[SevenNet-0 (machine-learned potential)] In₃Al₂PAs₄ [Imm2]: E_form = -0.34 eV atom⁻¹
[hybrid DFT (HSE06)] YAsO [Imm2] (remark: doubtful: it includes the strain energy of another functional's geometry): E_form = -2.47 eV atom⁻¹
[DFT (r2SCAN)] (101) BaRuP surface [P4/nmm], 7.4 Å film: specific surface energy = 0.94 J/m²
[hybrid DFT (HSE06)] Ba₄Ti₄P₇N [I-42m]: calculated energy band gap = 0.00 eV
[hybrid DFT (HSE06)] (010) Zn₃SSe₂ surface [Cc], 11.8 Å film: calculated energy band gap = 2.90 eV
[DFT (r2SCAN)] RbTlIn₂I₄ [P2/m]: average volume per atom = 45.0 Å³ per atom
[SevenNet-l3i5 (machine-learned potential)] RuNi₄Al₅ [C2/m]: lowest zone-center optical phonon frequency (negative if imaginary) = 118.1 1/cm
[PET-MAD-S 1.6 (machine-learned potential)] MoOI2Cl2 [P1] (remark: doubtful: it includes the strain energy of another functional's geometry): MoOCl₄–MoOI₄ mixing energy (I4 endmembers as reference) = -6.806 meV per atom
[hybrid DFT (HSE06)] (001) RuGa₂ surface [Fddd], 13.0 Å film: calculated energy band gap = 0.00 eV; vs experiment: bulk RuGa2 (Fddd): optical gap 0.85 eV (300 K, direct)
[DFT (PBEsol)] (10-11) Sc₃Zr₂N₄ surface [R-3m], 5.5 Å film: DOS within ~0.2 eV of E_F = 0.759 states/eV per atom
[DFT (r2SCAN)] (100) TiAg₄ surface [I4/m], 16.1 Å film: calculated energy band gap = 0.00 eV
[SevenNet-l3i5 (machine-learned potential)] Fe2Ir3 [R-3m]: E_form = 0.05 eV atom⁻¹